With DFT-r2SCAN, we obtain for a single Ba ↔ La site swap in Ba2 La1 Nb1 O6 (C2/m, #12) (charge: 0) a swap energy ΔE_swap for two nearby atoms of 1.41 eV.

Calculations on a single Ge ↔ Mn site swap in Ge1 Mn2 (P6_3/mmc, #194) (charge: 0) with DFT-r2SCAN yield a swap energy ΔE_swap for two nearby atoms of 1.55 eV.

With r2SCAN+U, we obtain for a single La ↔ Mo site swap in La3 Mo1 O7 (P2_12_12_1, #19) (charge: 0) a swap energy ΔE_swap for two nearby atoms of 2.47 eV.

With r2SCAN+rVV10, we obtain for a single Ba ↔ Mg site swap in Ba2 Mg1 P2 (Cmc2_1, #36) (charge: 0) a swap energy ΔE_swap for two nearby atoms of 1.98 eV.

With r2SCAN+rVV10, we obtain for a single Al ↔ In site swap in ordered In0.5Al0.5As (R3m, #160) (charge: 0) a swap energy ΔE_swap for two nearby atoms of -0.24 eV.

Calculations on a single S ↔ Zn site swap in S1 Zn1 (P6_3mc, #186) (charge: 0) with DFT-r2SCAN yield a swap energy ΔE_swap for two nearby atoms of 7.10 eV.

With r2SCAN+rVV10, we obtain for a single Al ↔ In site swap in ordered CuIn0.5Al0.5Te2 (I-42m, #121) (charge: 0) a swap energy ΔE_swap for two nearby atoms of 0.11 eV.

Calculations on a single Hg ↔ Pb site swap in Hg1 Pb1 Sr1 (P6_3mc, #186) (charge: 0) with DFT-r2SCAN yield a swap energy ΔE_swap for two nearby atoms of 0.28 eV.

Calculations on Ge and Ru on each other's sites in SrRu2Ge2 (I4/mmm) (charge: 0) with DFT-r2SCAN yield a swap energy ΔE_swap for two nearby atoms of 3.23 eV.

With r2SCAN+rVV10, we obtain for a single Ag ↔ Cd site swap in Ag1 Al1 Cd2 Se4 (I-42m, #121) (charge: 0) a swap energy ΔE_swap for two nearby atoms of 0.32 eV.

Calculations on Ge and O on each other's sites in α-quartz GeO2 (P3121) (charge: 0) with DFT-r2SCAN (remark: ends as another defect, in which an exchanged atom lies far from the site that it was given) yield a swap energy ΔE_swap for two nearby atoms of 11.95 eV.

Calculations on Cu and Li on each other's sites in LiSmCu2P2 (P-3m1) (charge: 0) with DFT-r2SCAN yield a swap energy ΔE_swap for two nearby atoms of 0.87 eV.